First-principles data

We ran HSE06+D3 on tetragonal O2Te (P-421m, #113) and found that its ΔH_f is -0.97 eV/atom. In the lab, O2Te (P41212) shows a formation enthalpy of -77.69 kcal/mol, or -1.123 eV/atom (298 K).